Calculated properties

glassy SiO_x at x = 1.75 (Si40O70 structural model), reaction Si-Si + NH3 → Si-NH2 + H-Si of one molecule with one Si-Si bond, scission of a representative 2.31 Å Si–Si bond, attacked end attached to 3 O and 1 Si, leaving end to 3 O and 1 Si at 104°, 112° and 113° relative to the scissile bond by transition-state theory on r²SCAN+rVV10 (remark: not checked against measurements; the glass is a bond-switching model; other bonds change too; no tunnelling or back reaction) => log10 of the rate per bond in s⁻¹ (in equilibrium with the gas at 1 bar, 400 °C) -20.0, log10 of the rate per bond in s⁻¹ (in equilibrium with the gas at 1 bar, 900 °C) -9.3
glassy InGaZnO4, reaction Zn-O + H2S → Zn-SH + H-O of one molecule with one Zn-O bond, at one 1.97 Å bond picked for a low transition state and for a low product, with the attacked Zn bonded to 4 O, and the leaving O to 2 Zn and 2 In at angles of 84°, 113° and 166° to the bond by transition-state theory on r²SCAN+rVV10 (remark: not checked against measurements; a learned potential made the glass; other bonds change too; may be several orders of magnitude too high; the search is unsure in glasses with a metal; the attacked bond doesn't fully break; no tunnelling or back reaction) => log10 of the rate per bond in s⁻¹ (in equilibrium with the gas at 1 bar, 25 °C) -15.9